Calculated properties

Within PBEsol, YPd2Bi (P4/mmm) (P4/mmm order with 33% unlike pairs) (remark: doubtful) is found to have a density of states within about 0.4 eV of the Fermi level of 0.517 states/eV per atom. Ti3B2O (C2/m) was studied in r²SCAN, where its density of states within about 0.4 eV of the Fermi level equals 0.257 states/eV per atom, its shear modulus (Hill average) equals 120.1 GPa, its Young's modulus (Hill average) equals 300.8 GPa, its Poisson's ratio (Hill average) equals 0.252, its longitudinal speed of sound in a polycrystal equals 8.827 km/s and its transverse speed of sound in a polycrystal equals 5.080 km/s. Au4Mo (C2/m) ((010) plane strained biaxially by +1%) was studied in rMS-RPBEl, where its density of states within about 0.4 eV of the Fermi level equals 0.667 states/eV per atom and its largest spin moment on one atom equals 1.766 μB. Al7Nb2Ni2Ta (Cm) was studied in HSE06, where its density of states within about 0.4 eV of the Fermi level equals 0.376 states/eV per atom. IrSc3Zn2 (I4/mmm) ((001) plane strained biaxially by -1%) was studied in BEEF-vdW, where its density of states within about 0.4 eV of the Fermi level equals 0.619 states/eV per atom. S3SeVW (P3m1) (under 8 GPa pressure) was studied in HSE06+D3(BJ), where its density of states within about 0.4 eV of the Fermi level equals 0.094 states/eV per atom, its spin polarisation near the Fermi level equals -36.44 % and its largest spin moment on one atom equals 1.008 μB. Within r²SCAN, Br2FeH4O2 (C2/m) (two-up, two-down spin sequence) is found to have a density of states within about 0.4 eV of the Fermi level of 0.277 states/eV per atom, a largest spin moment on one atom of 3.625 μB and an energy relative to the parallel start of 1.976 meV per Fe atom. Within r²SCAN, Ir10NbV (C2/m) is found to have a density of states within about 0.4 eV of the Fermi level of 0.665 states/eV per atom, a shear modulus (Hill average) of 216.8 GPa, a Young's modulus (Hill average) of 538.8 GPa, a Poisson's ratio (Hill average) of 0.242, a longitudinal speed of sound in a polycrystal of 5.650 km/s and a transverse speed of sound in a polycrystal of 3.295 km/s. Au3Zn8 (C2/m) was studied in PBEsol, where its density of states within about 0.4 eV of the Fermi level equals 0.217 states/eV per atom. BiCs4Hg4Sb3Tl4 (R3m) (constrained to the Cs4Na4Tl4BiSb3 lattice) was studied in PBEsol, where its density of states within about 0.4 eV of the Fermi level equals 0.442 states/eV per atom. Within PBEsol, HfZrPt12In2 (I4/mmm) is found to have a density of states within about 0.4 eV of the Fermi level of 0.481 states/eV per atom, a shear modulus (Hill average) of 90.63 GPa, a Young's modulus (Hill average) of 241.3 GPa, an elastic constant C11 of 377.4 GPa, an elastic constant C12 of 145.4 GPa and an elastic constant C13 of 193.1 GPa. CoB2O4 (cobalt metaborate) (C2/c) (+−+− spin arrangement) was studied in N12, where its density of states within about 0.4 eV of the Fermi level equals 0.528 states/eV per atom, its largest spin moment on one atom equals 2.363 μB and its energy relative to the parallel start equals 367.1 meV per Co atom. C12H16Cl2AgN4O2 (P-1) was studied in HSE06+D3(BJ) (remark: doubtful: a missing or small moment may come from starting with too little spin, or none), where its density of states within about 0.4 eV of the Fermi level equals 0.066 states/eV per atom. Within r²SCAN, paramontroseite vanadium dioxide (Pnma) (-2.4% biaxial strain in (010), no Poisson relaxation) is found to have a density of states within about 0.4 eV of the Fermi level of 0.395 states/eV per atom, a spin polarisation near the Fermi level of 99.87 %, a largest spin moment on one atom of 0.829 μB, an energy relative to the unstrained cell of 7.230 meV/atom and a mean in-plane stress, positive in tension of -4.921 GPa. Cu2O3Sr (Pmmn) was studied in MS0, where its density of states within about 0.4 eV of the Fermi level equals 0.292 states/eV per atom. Co2CrMo4W5 (C2/m) was studied in LDA, where its density of states within about 0.4 eV of the Fermi level equals 1.253 states/eV per atom.